Calculated properties

## Ru2LaP2 (space group No. 139), Ru-site Cu (Cu_Ru), 1 in 10
SCAN results
DOS within ~0.4 eV of E_F: 0.508 states/eV per atom

## In3AsSb2 (space group P3m1)
PBEsol results
remark: doubtful
DOS within ~0.4 eV of E_F: 0.059 states/eV per atom